Calculated properties

Compound & Space group & Case & Functional & Result \\
\hline
Hf2TiVN4 & P2/m & - & MACE-MPA-0 (machine-learned potential) & bulk modulus 233 GPa \\
ordered MgS0.5Se0.5 & P-4m2 & +2% biaxial strain in the (001) plane & GGA-PBE & theoretical smallest direct gap 2.456 eV \\
MoS2 & - & sheet, -0.8% uniaxial strain in its plane, at right angles to a shortest lattice vector & GGA-PBEsol & energy relative to the unstrained cell 0.857 meV/atom; uniaxial stress, positive in tension -1.096 N/m \\
In3NAs2 & Imm2 & - & SevenNet-0 (machine-learned potential) & volume 24.7 Å³/atom \\
Sb2Se2Te & R3m & +2% biaxial strain in the (0001) plane, other dimensions held & PBE+D3(BJ) & mean distance to the nearest neighbour 2.934 Å; shortest distance from Se to its first shell of neighbours 2.846 Å; longest distance from Se to its first shell of neighbours 3.031 Å \\
Ni2SiO4 & Fd-3m & spins ferromagnetic & GGA-PBEsol & theoretical band gap 0.79 eV \\
NaCl-type ZnSe & - & - & PBE+D3(BJ) & mean Fermi velocity 4.907 10⁵ m/s \\
tantalum vanadium nitride TaV5N6 & P-6m2 & on the lattice of TaW5N6 & vdW-DF-cx & density of states within about 0.4 eV of the Fermi level 0.204 states/eV per atom \\